Simulation summary

separation of gas-phase Mo(OH) into neutral Mo and OH fragments by PBE0-D3(BJ)//ωB97X-D3(BJ) (remark: not checked against measurements) → bond dissociation energy at 0 K 3.47 eV
Ge–H cleavage of Ge(GeH3)F2-H by HF2⁻ (germanium cluster model, aqueous), 3 extra explicit H2O, [etchant] = 1 M, associative pathway by ωB97M-V/C-PCM//B3LYP-D4 (remark: this method missed its lab check; the change with temperature is unreliable; ωB97M-V's barriers for Ge and SiGe are far above those from measured etch rates) → log10 of the Eyring rate per bond in s⁻¹ (80 °C, 1 mol/L of etchant) -3.5
free-standing (100) slab of tetragonal (P42/nmc) HfO2 with 8 cation layers, 3 O replaced with 3 NH per face per 37 Å² surface unit cell, indices based on a 3.6 × 3.6 × 5.2 Å unit cell by r2SCAN on r2SCAN+rVV10 geometries (remark: not checked against measurements; it may have no barrier to the lower form; rough, as the bare film leaves this phase; only metastable) → energy change from the bare film (per O replaced by NH, taking up NH3 and giving off H2O, negative if favorable) 1.168 eV
amorphous multicomponent oxide with In, Ga and Zn cations in a mole ratio of 5:1:6, O atom (bonded to 1 In and 3 Zn; 3.68 Å from the defect) at an O vacancy (charge +2; the missing O was bonded to 3 In; nearest metals In at 2.3 Å, In at 2.5 Å, In at 3.0 Å, In at 3.2 Å and In at 3.3 Å) by DFT-r2SCAN (remark: such values missed their lab check; a learned potential made the glass; includes a lasting rearrangement of the glass) → quadrupole coupling C_Q of ¹⁷O -1.47 MHz, field-gradient asymmetry η 0.46
bare CoSi2(111), ending in a Si-Co-Si trilayer, N atom (in C4H12NSi; bonded to 2 C and Si, and to Si of the surface) of reacted SiH3(NEt2) (split into C4H12NSi (on Co and Si) and H (on Co and Si)), coverage 0.91 per nm² by PBEsol ΔSCF on r2SCAN+rVV10 geometries (remark: not checked against measurements; other products may be lower) → core-level N 1s binding-energy shift (relative to N bonded to 2 C and Si in gaseous SiH3(NEt2), after adding the adsorbate-free surface's work function) 0.33 eV
CH3CH2OH_ads on rhodium (111) by rev-vdW-DF2 (remark: this method missed its lab check on binding energies) → harmonic free energy of adsorption at 10 Pa (200 °C) 0.45 eV, harmonic free energy of adsorption at 10 Pa (300 °C) 0.69 eV, harmonic free energy of adsorption at 10 Pa (400 °C) 0.93 eV
Pca2₁ HfO2 with Zr on 25% of cation sites, the dopants filling neighbouring cation planes one after another along a, Hf24Zr8O64 cell at zero stress, coherent polarization reversal along the Pbcm pathway, O ions moving across the cation planes by DFT (LDA) (remark: the same calculation in r2SCAN+rVV10 missed its lab check; real films switch at far lower fields) → intrinsic coercive field from the path's steepest slope (forward) 17.2 MV/cm, intrinsic coercive field from the path's steepest slope (backward) 17.1 MV/cm
gallium-doped 4H-SiC (P6_3mc) with [Ga_C] = 7.6×10²⁰ cm⁻³ (1.56% of that sublattice), charge-neutral periodic doping, hexagonal site bonded to 4 silicon atoms, cell fixed to the undoped r2SCAN lattice, dopant site symmetry 3m, no spin-orbit interaction by DFT-r2SCAN (remark: not checked against measurements; another form is close in energy, and other methods may prefer it) → shift on doping of the lowest level into which the valence band edge splits (majority spin) -0.132 eV, spectral weight of the lowest level into which the valence band edge splits (majority spin) 79 %, shift on doping of the second-lowest level into which the valence band edge splits (majority spin) 0.933 eV, spectral weight of the second-lowest level into which the valence band edge splits (majority spin) 17 %
a-InGaO (In:Ga = 3:1), O atom (bonded to 2 In and 1 Ga; 3.11 Å from the defect) at an O vacancy holding one H (charge -1; as H on metal; the missing O was bonded to 4 In; nearest metals Ga at 1.6 Å, In at 2.2 Å, In at 2.3 Å, In at 2.6 Å and In at 3.7 Å) by HSE06 on r2SCAN geometries (remark: such values missed their lab check; a learned potential made the glass; it may ionize in a larger cell; metals trap two of the electrons, and in HSE06 such forms are almost never as stable as charge +1) → quadrupole coupling C_Q of ¹⁷O 5.53 MHz
interstitial H in amorphous In-Ga-Zn oxide (In:Ga:Zn = 2:1:2), 161-atom sample no. 7 by HISS (remark: a learned potential made the glass; not checked against measurements) → transition level below conduction band (+1/-1, between each charge's most stable site, counting only the hydride at -1) -0.81 eV, transition level below conduction band (+1/-1, between each charge's most stable site) -0.39 eV
AlN (amorphous), reaction Al-N + HCl → Al-Cl + H-N of one molecule with one Al-N bond, site-averaged over 3 representative bonds by r2SCAN on r2SCAN+rVV10 geometries (remark: the same calculation in r2SCAN+rVV10 missed its lab check on reaction energies; a learned potential made the glass; the search is unsure in glasses with a metal; at some sites the attacked bond doesn't fully break) → reaction energy (from the free gas and the empty glass, negative if favourable) 2.75 eV
polar orthorhombic (Pca21) Hf0.5Zr0.5O2 with Ga on 3.12% of the cation sites and Ta on 3.12% of the cation sites, stress-free, one quasi-random Hf15Zr15GaTaO64 cell by r2SCAN+rVV10 → effective coordination number of Ga 5.5, mean bond length of Ga 2.023 Å, effective coordination number of Hf 6.7, mean bond length of Hf 2.129 Å, effective coordination number of Zr 6.7, mean bond length of Zr 2.142 Å